First-principles data

DFT-PBEsol run on hydroxylated (101) face of α-cristobalite SiO2 with 4.9 OH nm⁻² present as single silanols, band of the rock of CH3 bonded to N (the 3rd highest in wavenumber of 3 such; 2 modes per cell) at the reacting site after the step O-Hf(C5H5)(NMe2)2* → O-HfH(C5H5)(NMe2)* + MeN=CH2 (earlier: HfCp(NMe2)3 binds at O-H and loses NMe2 as HNMe2), 1.6 nm² surface cell (remark: not checked against measurements; the product may have lower forms; rough, from few k-points) finished: infrared intensity (per cell, summed over both in-plane directions) = 1.5 km/mol
DFT-PBEsol run on Si(001)-(2×1) surface terminated with hydrogen except at the reaction site, band of the twist of SiH2 bonded to C and Cl (one mode per cell) at the reacting site after the step SiH2Cl2(g) → SiH2Cl* + Cl* (at the two atoms of one dimer (bare Si and bare C)), 2.4 nm² surface cell (remark: not checked against measurements; the product may have lower forms) finished: infrared intensity (per cell, field normal to the surface) = 0.0 km/mol
DFT-PBEsol run on β-Si3N4(0001) with 6.0 NH2 and 6.0 NH per nm², band of the scissor of CH2 bonded to C and N (mixed with the antisymmetric deformation of CH3 bonded to N; 2 modes per cell) at the reacting site after the step N-H* + Hf(NEtMe)4 → N-Hf(NEtMe)3* + HNEtMe, 1.5 nm² cell (remark: not checked against measurements; the product may have lower forms) finished: infrared intensity (per cell, field normal to the surface) = 2.2 km/mol
rev-vdW-DF2 run on hydroxyl-covered monoclinic HfO2(001) with 7.6 bridged OH groups per nm², band of the O-H stretch of hydrogen-bonded OH bonded to two Hf (the lower in wavenumber of 2 such; one mode per cell) at the reacting site after the step O-H* + HfCl4 → O-HfCl3* + HCl, 1.1 nm² surface cell (remark: not checked against measurements; the product may have lower forms) finished: infrared intensity (per cell, field normal to the surface) = 2.0 km/mol